First-principles data

According to r2SCAN, a neutral missing Zr atom (v$_{Zr}$) in Zr$_{2}$InC MAX phase (32-site supercell) has an electronic density of states near the Fermi level (within about 0.4 eV) of 0.433 states/eV per atom. At the LDA level, a neutral missing C atom (v$_{C}$) (site 6 of 6) in TaSiC$_{2}$ (P3m1, trigonal) (36-site supercell) shows an electronic density of states near the Fermi level (within about 0.4 eV) of 0.347 states/eV per atom. According to PBEsol, Bi substituting for Hf (Bi$_{Hf}$) (site 3 of 3) in ordered Hf$_{0.5}$Ti$_{0.5}$N (C2, monoclinic) (Bi doping level: 11.1%) has an electronic density of states near the Fermi level (within about 0.4 eV) of 0.403 states/eV per atom. According to r2SCAN, V$_{6}$CdGe (Pm$\bar{3}$, cubic) (remark: doubtful) has an electronic density of states near the Fermi level (within about 0.4 eV) of 1.335 states/eV per atom. According to PBE, Bi substituting for Si in CoNi3Si8 (Pm-3m) (1 in 16) has an electronic density of states near the Fermi level (within about 0.4 eV) of 0.288 states/eV per atom. According to LDA, In substituting for Sn (next to 1 Ge and 3 Sn) in Sn2Ge3 (Cm) (25% In) has an electronic density of states near the Fermi level (within about 0.4 eV) of 0.183 states/eV per atom. According to PBE, the neutral Cu interstitial in Ca₂SnPCl₃ (P4/mmm) (cell size N_atoms = 28) has an electronic density of states near the Fermi level (within about 0.4 eV) of 0.166 states/eV per atom. At the rev-vdW-DF2 level, a neutral Zr-on-Hf antisite in HfZrSe2Te2 (P-3m1) (24-atom cell) shows an electronic density of states near the Fermi level (within about 0.4 eV) of 0.273 states/eV per atom. At the SCAN level, a neutral Al-on-Mo antisite in MoAl5 (P6322) (48-atom cell) shows an electronic density of states near the Fermi level (within about 0.4 eV) of 0.272 states/eV per atom. According to PBEsol, TiIrO4 (Cmmm) has an electronic density of states near the Fermi level (within about 0.4 eV) of 0.367 states/eV per atom. At the PBEsol level, As substituting for O (As$_{O}$) (next to 1 Nb and 2 W) in Nb$_{2}$WMoO$_{8}$ (Pmmm, orthorhombic) (As doping level: 6.25%) shows an electronic density of states near the Fermi level (within about 0.4 eV) of 0.445 states/eV per atom. According to LDA, Hf$_{2}$CuAl$_{3}$ (R$\bar{3}$m, rhombohedral) has an electronic density of states near the Fermi level (within about 0.4 eV) of 0.689 states/eV per atom.